DFT results

At the LAK on r2SCAN geometries level, an H atom (neighbours Zn at 1.66 Å (which has 3 O), Zn at 1.71 Å (3 O); nearest O at 2.58 and 2.72 Å) at an O vacancy holding one H (charge +1; as H on metal; the missing O was bonded to 2 In and 2 Zn; nearest metals Zn at 1.8 Å, Zn at 1.8 Å, In at 2.6 Å, In at 2.7 Å and Ga at 2.8 Å) in melt-quenched amorphous InGaZnO4 (quench rate 270 K/ps) (remark: such values missed their lab check, which had only other elements; a learned potential made the glass) shows a quadrupole coupling C_Q of ²H of 0.051 MHz and a field-gradient asymmetry η of 0.64.
At the r2SCAN+rVV10 level, an inhibitor layer of butylamine (bound by BuNH2 + OH* → C4H10N* + H2O) on amorphous SiO2 with 4.1×10¹⁴ OH/cm² (1.45 nm² supercell, coverage of 0.7 molecules/nm²) (remark: one patch of a glass that a learned potential made; the slab has a lower form; this layer may not form) shows a mean length of the N-Si bonds to the surface of 1.68 Å, a mean Bader charge of a molecule's largest adsorbed fragment of -0.77 e and a change in the cell's dipole moment from the uninhibited surface (positive if its positive end points outward) of 0.06 e Å.